{"formula": "tetragonal SrO₂ (strontium peroxide)", "sg": "I4/mmm", "xc": "HSE06", "calculated minimum direct band gap [eV]": 4.70}